Within PBEsol, randomly placed interstitial O atoms in PtSi [Pnma] (3.0 per 100 lattice sites) (remark: the perfect host distorts too; many defects may have changed form on relaxing) is found to have a ρ of 12.2 g/cm^3 and a (V − V_perfect)/V_perfect at equal number of lattice sites (uncertainty ≥ 0.5 pp) of 2.3 %.
polar Pca2₁ HfO2 containing Sc on 6.25% of cation sites together with compensating O-site vacancies on 1.56% of O sites ((111) growth plane, +1% biaxial strain, disorder represented by a single quasi-random Hf30Sc2O63 supercell) was studied in r²SCAN+rVV10, where its mass density equals 9.989 g/cm^3 and its effective polar-mode frequency equals 299 cm⁻¹.
Within r²SCAN+rVV10, Al0.67Sc0.33N (wurtzite), Ga content 16.7% of cation sites ((0001) growth plane, 0% biaxial strain, disorder represented by a single quasi-random Al24Sc16Ga8N48 supercell) is found to have a mass density of 3.844 g/cm^3, an effective frequency of polar phonons polarized perpendicular to c of 594 cm⁻¹ and an effective IR-active phonon frequency for E ∥ c of 485 cm⁻¹.
Within r²SCAN+rVV10, wurtzite AlN co-doped with Ca (16.7% of cation sites) and Zr (16.7% of cation sites) (cell and ions relaxed to zero stress, single Al32Ca8Zr8N48 SQS cell) is found to have a mass density of 3.674 g/cm^3, an effective frequency of polar phonons polarized perpendicular to c of 555 cm⁻¹ and an effective IR-active phonon frequency for E ∥ c of 459 cm⁻¹.
monoclinic (P21/c) Hf0.5Zr0.5O2 with Y on 6.25% of the cation sites, compensating vacancies on 1.56% of the O sites and uncompensated vacancies on 1.56% of the O sites (stress-free, one quasi-random Hf15Zr15Y2O62 cell) was studied in r²SCAN+rVV10 (remark: only r2SCAN+rVV10 found the lowest electronic state), where its mass density equals 7.724 g/cm^3.
the solid compound Ga(C7H13N)Cl2H (C7H13N denotes the species with SMILES C1CN2CCC1CC2) (molecular crystal, space group Pbcm, 4 formula units per primitive cell) was studied in rev-vdW-DF2, where its ρ equals 1.691 g/cm^3, its lattice constant along the shortest cell axis equals 5.857 Å, its second-smallest lattice parameter, median(a, b, c) equals 10.725 Å, its largest of the lattice parameters a, b and c equals 15.809 Å and its lowest zone-center optical phonon frequency equals 12 cm⁻¹.
HfO2:Si (6.25 cat%) in the monoclinic P21/c phase (ε_xx = ε_yy = 0% referred to the polar phase's (111) plane, this phase's own lowest-energy orientation, one SQS realization, Hf30Si2O64) was studied in r²SCAN+rVV10 (remark: the monoclinic phase is strongly distorted), where its mass density equals 9.649 g/cm^3 and its effective polar-mode frequency equals 279 cm⁻¹.
solid Cr(CH2SiMe3)4 (CH2SiMe3 has SMILES C[Si](C)(C)[CH2-]) (C2/c molecular crystal, primitive cell of 2 formula units, disorder represented by an ordered model) was studied in rev-vdW-DF2, where its ρ equals 1.076 g/cm^3 and its unique-axis cell parameter equals 8.888 Å.
Within rev-vdW-DF2, solid-phase Re2(CO)10 (molecular crystal, SG C2/c, 2 f.u./primitive cell) is found to have a ρ of 3.035 g/cm^3, a unique-axis cell parameter of 6.929 Å and a lowest zone-center optical phonon frequency of 19 cm⁻¹.
Within r²SCAN+rVV10, Ce-alloyed polar Pca2₁ ZrO2 with Ce on 6.25% of cation sites ((001) growth plane, -3% biaxial strain, disorder represented by a single quasi-random Zr30Ce2O64 supercell) is found to have a mass density of 6.345 g/cm^3 and an effective polar-mode frequency of 320 cm⁻¹.
HfO2 in space group Pca2₁ (No. 29) ((011) film, -2% epitaxial strain) was studied in r²SCAN+rVV10, where its mass density equals 10.796 g/cm^3 and its effective polar-mode frequency equals 326 cm⁻¹.
Within r²SCAN+rVV10, monoclinic P21/c HfO2 with uncompensated V_O on 3.12% of the O sites (unstrained Hf32O62 supercell) is found to have a mass density of 10.192 g/cm^3 and an effective polar-mode frequency of 351 cm⁻¹.
Within r²SCAN+rVV10, orthorhombic HfO2 (Pca21, No. 29) with 12.5% of its cations replaced by Y, one (001) cation plane being filled before the adjacent one is started, and 3.12% of its O sites left vacant to balance the charge (unstrained Hf28Y4O62 supercell) (remark: a more distorted form of the stress-free polar phase is lower) is found to have a mass density of 9.746 g/cm^3 and an effective polar-mode frequency of 299 cm⁻¹.
Within r²SCAN+rVV10, AlN (wurtzite), La content 8.33% of cation sites ((0001) growth plane, -3% biaxial strain, disorder represented by a single quasi-random Al44La4N48 supercell) is found to have a mass density of 3.923 g/cm^3, an effective frequency of polar phonons polarized perpendicular to c of 624 cm⁻¹ and an effective IR-active phonon frequency for E ∥ c of 563 cm⁻¹.
Within r²SCAN+rVV10, wurtzite Al0.75Sc0.25N co-doped with Ca (2.08% of cation sites) and Zr (2.08% of cation sites) (cell and ions relaxed to zero stress, single Al34Sc12ZrCaN48 SQS cell) is found to have a mass density of 3.418 g/cm^3, an effective frequency of polar phonons polarized perpendicular to c of 613 cm⁻¹ and an effective IR-active phonon frequency for E ∥ c of 503 cm⁻¹.
tetragonal P42/nmc Hf0.5Zr0.5O2 with Te substituting 3.12% of the cations (cell and ions relaxed to zero stress, single Zr16Hf15TeO64 SQS cell) was studied in r²SCAN+rVV10, where its mass density equals 8.184 g/cm^3 and its effective polar-mode frequency equals 176 cm⁻¹.